Simulation summary

According to rVV10, La$_2$ScSbTe$_6$ (space group Cm, No. 8) has an electron effective mass of 0.57 electron masses.
According to BEEF-vdW, Cs$_2$Bi$_2$O$_5$ (space group P1, No. 1) has an electron effective mass of 2.86 electron masses.
According to HSE06+D3(BJ), CuAgAl$_2$C$_2$O$_2$Cl$_8$ (space group P1, No. 1) (remark: doubtful) has an electron effective mass of 2.87 electron masses.
At the BEEF-vdW level, Rb$_2$Ag$_2$TiSe$_4$ (space group C222, No. 21) (remark: doubtful) shows an electron effective mass of 1.80 electron masses.
According to r²SCAN, CdZn$_3$Te$_2$Se$_2$ (space group Pmm2, No. 25) has an electron effective mass of 0.11 electron masses.
At the GGA-PBEsol level, CsYTe2 (space group P-3m1) shows an electron effective mass of 0.44 electron masses.
At the BEEF-vdW level, Cd$_3$Sc$_3$P$_3$SeS$_2$ (space group Cm, No. 8) shows an electron effective mass of 0.26 electron masses.
According to optB86b-vdW, Au4S4I3Br (space group P1) has an electron effective mass of 0.69 electron masses.
At the AK13 level, BaCaOS (space group P6$_3$mc, No. 186) shows an electron effective mass of 1.97 electron masses.
At the MS2 level, SrBaSeTe (space group R3m, No. 160) shows an electron effective mass of 0.39 electron masses.
According to r²SCAN, Rb$_2$AsPS$_4$ (space group P1, No. 1) (remark: doubtful) has an electron effective mass of 1.64 electron masses.
According to GGA-PBEsol, AsBrCd₂ (space group I4̄2d, #122) has an electron effective mass of 0.06 electron masses.
According to TASK, Rb2PdTeSe (space group Imm2) has an electron effective mass of 0.65 electron masses.
According to GGA-PBEsol, Ag$_5$InF$_8$ (space group C2/m, No. 12) (remark: doubtful: the gap is so narrow that the bands may be inverted) has an electron effective mass of 0.52 electron masses.
At the LMBJ level, RbNa$_2$H$_3$ (space group Immm, No. 71) shows an electron effective mass of 0.82 electron masses.
According to HSE, Bi$_2$Si$_2$O$_7$ (space group C2/m, No. 12) has an electron effective mass of 0.73 electron masses.
According to mBEEF, aluminium niobate (space group Cmmm, No. 65) has an electron effective mass of 0.93 electron masses.
At the vdW-DF-cx level, the rubidium potassium thallium chloride RbK₂TlCl₄ (space group P2/m, #10) shows an electron effective mass of 0.70 electron masses.
According to GGA-PBEsol, K2MgH3F (space group Immm) has an electron effective mass of 0.52 electron masses.
According to LAK, B$_4$N$_3$P (space group Pm, No. 6) has an electron effective mass of 0.45 electron masses.
At the MS2 level, Al$_5$N$_2$P$_3$ (space group Imm2, No. 44) shows an electron effective mass of 0.25 electron masses.
According to GGA-PBEsol, Li$_2$NbSbO$_6$ (space group R$\bar{3}$, No. 148) has an electron effective mass of 0.73 electron masses.
According to LDA, InSnI$_3$ (space group C2/m, No. 12) has an electron effective mass of 0.30 electron masses.
At the GGA-PBEsol level, SrCuYSe$_3$ (space group P2$_1$/m, No. 11) shows an electron effective mass of 0.45 electron masses.
At the HSE level, Rb$_2$Ag$_2$SeTe (space group P$\bar{6}$m2, No. 187) shows an electron effective mass of 0.14 electron masses.
At the TASK level, TlCdFBr$_2$ (space group P2$_1$/m, No. 11) (remark: doubtful) shows an electron effective mass of 0.66 electron masses.
According to vdW-DF3-opt1, H2BiSbS4 (space group Cm) has an electron effective mass of 0.42 electron masses.
At the r²SCAN level, K$_3$RbSnGeAs$_4$ (space group P1, No. 1) (remark: doubtful) shows an electron effective mass of 1.11 electron masses.
According to r2SCAN+SOC, MgLi2SnSe3Te (space group Cm) has an electron effective mass of 0.26 electron masses.
At the r2SCAN+D4 level, ordered Hg$_{0.6}$Zn$_{0.4}$Te (space group Imm2, No. 44) (remark: doubtful: the gap is so narrow that the bands may be inverted) shows an electron effective mass of 0.03 electron masses.
According to GGA-PBEsol, ordered Ga$_{0.2}$Al$_{0.8}$Sb (space group R3m, No. 160) has an electron effective mass of 0.07 electron masses.
At the r²SCAN level, Sn$_2$SiGeO$_8$ (space group I$\bar{4}$m2, No. 119) shows an electron effective mass of 0.25 electron masses.